First-principles data

NiAu2CdZn4 [R-3m]
functional: MACE-MPA-0 (machine-learned potential)
lowest optical phonon frequency at Γ (imaginary shown as negative): 38.90 1/cm